Calculated properties

r²SCAN-D4/SMD//B3LYP-D4 gives aqueous-phase Si–Cl bond breaking induced by the OH⁻ ion in SiH(SiH3)2–Cl (model cluster for halogen-etched silicon) (1 M etchant, +3 explicit H2O, direct reaction, no adduct formed) (remark: this method missed its lab check) a Gibbs energy change ΔG for forming the prereaction complex from the separated reactants at 25 °C of 36.1 kJ mol⁻¹ and a free energy of the product complex with respect to the isolated reactants at 25 °C of -79.4 kJ mol⁻¹. ωB97M-V/SMD//B3LYP-D4 gives the aqueous cleavage of the Si-O bond of SiH2(OH)-OSiH3 (a cluster model of hydrogen silsesquioxane) by H3PO4 (3 further explicit waters, etchant at 1 mol/L, associative path) (remark: this method missed its lab check) a Gibbs energy change ΔG for forming the prereaction complex from the separated reactants at 25 °C of 23.8 kJ mol⁻¹, a G(TS1) − G(separated reactants) for Si–O formation at 25 °C of 63.6 kJ mol⁻¹, a ΔG(INT) vs. separated reactants (adduct, 25 °C) of 60.4 kJ mol⁻¹, a ΔG‡ of the second TS (Si–O scission with H transfer, 25 °C) measured from the separated reactants of 63.0 kJ mol⁻¹ and a free energy of the product complex with respect to the isolated reactants at 25 °C of 36.3 kJ mol⁻¹.